crystal, symmetry, system, theory, remark, ⁹¹Zr isotropic hyperfine coupling constant [MHz]
HfZrO4, Pc, "Ga on Hf's site next to Si on Hf's site, polar orthorhombic phase, Hf and Zr in alternate (001) planes, charge 0, spin 1/2, about C1 symmetry, nucleus: Zr with 7 O at 2.04 to 2.33 Å, 3.45 Å from the atom with the most spin", HSE, "a lower, rearranged state exists; the isotropic part is numerically unsure by about 3 MHz; the isotropic part lacks core polarization", 4.00
monoclinic ZrO2, "P21/c, no. 14", "Ca–Si defect pair (Ca_Zr–Si_Zr), charge -1, spin 1/2, about C1 symmetry, nucleus: Zr with 7 O at 2.07 to 2.26 Å, 2.26 Å from the atom with the most spin", HSE, this charge is never the stable one; the isotropic part is numerically unsure by about 3 MHz; the isotropic part lacks core polarization, 12.1